| formula | symmetry | theory | shear modulus μ [GPa] | elastic modulus (E) [GPa] |
|---|---|---|---|---|
| Co2FeO6Sb | R3, rhombohedral | r²SCAN+U | 70 | 185 |
| B6Se | R-3m, rhombohedral | r2SCAN | 129 | 312 |
| Mo6NiS8 | P-1, triclinic | r2SCAN | 28 | 74 |
| Fe6Sn | R-3m, rhombohedral | r2SCAN | 63 | 167 |
| SrSn2 | R-3m | r2SCAN | 24 | 61 |
| HfMgO4Rb2 | Pnnm, orthorhombic | r2SCAN | 58 | 146 |
| O9Sc2Se3 | P63/m, hexagonal | r²SCAN+rVV10 | 15 | 38 |
| B8Co2LiMo | Amm2, orthorhombic | r2SCAN | 160 | 396 |
| Co5Ga6 | Immm, orthorhombic | r2SCAN | 79 | 201 |
| Cr2GeNiO6 | R3, rhombohedral | r2SCAN | 118 | 303 |
| Al4C4Mn | P63/mmc, hexagonal | r2SCAN | 107 | 263 |
| CrFeP2 | Pmn21, orthorhombic | r2SCAN | 122 | 287 |